Simulation summary

According to DFT-r2SCAN, KFeIO6 in P312 has a magnetization of 0.18 T.